First-principles data

* layered hexagonal AlN (layers constrained to be planar) doped with 12.5% Be on the cation sublattice and charge-compensated by 4.17% vacancies on the N sublattice, relaxed lattice parameters and positions (zero stress), one Al42Be6N46 SQS, no configurational averaging: r2SCAN+rVV10 (remark: not checked against measurements) energy relative to the wurtzite phase 203.8 meV per formula unit
* Sc-doped rocksalt ZnO with Sc on 4.17% of cation sites and charge-compensating cation vacancies on 2.08%, relaxed lattice parameters and positions (zero stress), one Zn45Sc2O48 SQS, no configurational averaging: PBEsol (remark: the same calculation in r2SCAN+rVV10 missed its lab check) energy relative to the wurtzite phase 170.0 meV per formula unit
* NaCl-type GaN with Sc substituting 8.33% of the cations, relaxed lattice parameters and positions (zero stress), one Ga44Sc4N48 SQS, no configurational averaging: PBEsol (remark: the same calculation in r2SCAN+rVV10 missed its lab check) energy relative to the wurtzite phase 705.9 meV per formula unit
* zinc blende Ga0.75Sc0.25N with La on 16.7% of the cation sites, stress-free, one quasi-random Ga28Sc12La8N48 cell: HSE06 on r2SCAN+rVV10 geometries (remark: not checked against measurements) energy relative to the wurtzite phase 58.3 meV per formula unit
* AlN in the NaCl (B1) structure containing 4.17% zinc and 4.17% titanium on the metal sites, relaxed lattice parameters and positions (zero stress), one Al44Zn2Ti2N48 SQS, no configurational averaging: HSE06 on r2SCAN+rVV10 geometries (remark: the same calculation in r2SCAN+rVV10 missed its lab check) energy relative to the wurtzite phase 292.8 meV per formula unit
* Ca-substituted ZnO in the layered hexagonal phase, kept flat, with Ca at 4.17% cation-site occupancy, relaxed lattice parameters and positions (zero stress), one Zn46Ca2O48 SQS, no configurational averaging: r2SCAN (remark: not checked against measurements) energy relative to the wurtzite phase 111.6 meV per formula unit
* layered hexagonal (held flat) Ga0.75Sc0.25N with Al on 33.3% of the cation sites, stress-free, one quasi-random Ga20Al16Sc12N48 cell: r2SCAN (remark: not checked against measurements) energy relative to the wurtzite phase 220.4 meV per formula unit
* Be-doped zinc-blende ZnO (50% of cations replaced), relaxed lattice parameters and positions (zero stress), one Zn24Be24O48 SQS, no configurational averaging: HSE06 on r2SCAN+rVV10 geometries (remark: not checked against measurements) energy relative to the wurtzite phase -9.9 meV per formula unit